crystal & system & theory & remark & binding energy (positive if they attract) (C_O(+2) + H_i(+1) → C_O–H_i(+3)) [eV] \\
\hline
cubic In2O3 & C_O–H_i & PBE0 & the host may rearrange around C_O–H_i(+3) & 0.04 \\